DFT results

B3LYP-D4/C-PCM predicts that the third intermediate in the aqueous cleavage of the Si-O bond of SiF3-OSi(OH)3 (a cluster model of SiO2) by HF2⁻ (3 further explicit waters, etchant at 1 mol/L, associative path; at this point: adduct) has a distance between the central Si and the leaving O of 1.925 Å.

B3LYP-D4/C-PCM predicts that the second intermediate in the aqueous cleavage of the Si-O bond of Si(OSiH3)(OH)2-OSiH3 (a cluster model of SiO2) by water (helped by NH4⁺) (3 further explicit waters, etchant at 1 mol/L, associative path; at this point: adduct) has a distance between the central Si and the leaving O of 1.816 Å.

B3LYP-D4/C-PCM gives the first intermediate in the aqueous cleavage of the Si-O bond of SiF3-OSi(CH3)3 (a cluster model of a silylated oxide or low-k film) by HF (3 further explicit waters, etchant at 1 mol/L, associative path; at this point: adduct) a distance between the central Si and the leaving O of 1.647 Å.

B3LYP-D4/C-PCM predicts that the transition state in the aqueous cleavage of the Si-O bond of Si(OSiH3)2(CH3)-OSiH3 (a cluster model of a low-k organosilicate) by H3PO4 with H3O⁺ (3 further explicit waters, etchant at 1 mol/L, its parts already together, direct path with no adduct; at this point: Si-O forms, Si-O breaks and 2 H transfers) has a distance between the central Si and the leaving O of 1.814 Å, an imaginary frequency magnitude of 365 cm⁻¹, an interatomic distance r(Si-O) for the developing bond of 2.027 Å and an attack angle relative to the bond to the leaving group of 175 degrees.